First-principles data

With dielectric-dependent range-separated hybrid r2SCAN, we obtain for Cr on Mo's site beside a vacancy of Te in free-standing monolayer 2H-MoTe2 a thermodynamically stable charge state with the Fermi level at mid-gap of 0.00 e, an upper end of the range of stable charges of 1 e and a smallest stable q (signed) of -2 e.
With rev-vdW-DF2, we obtain for La substituting for W in free-standing monolayer 2H-WSe₂ (remark: a further charge may be stable) a thermodynamically stable charge state with the Fermi level at mid-gap of -1 e.
With rev-vdW-DF2, we obtain for an Si atom at an interstitial site inside a suspended 2H-MoSe₂ monolayer a thermodynamically stable charge state with the Fermi level at mid-gap of 0.00 e.
With rev-vdW-DF2, we obtain for an adatom of Y on free-standing monolayer 2H-MoS2 (remark: a further charge may be stable) a thermodynamically stable charge state with the Fermi level at mid-gap of 1 e.
Calculations on Y_ad on free-standing ML 2H-WS₂ with dielectric-dependent range-separated hybrid r2SCAN (remark: a further charge may be stable) yield a thermodynamically stable charge state with the Fermi level at mid-gap of 1 e, an upper end of the range of stable charges of 2 e and a smallest stable q (signed) of 0.00 e.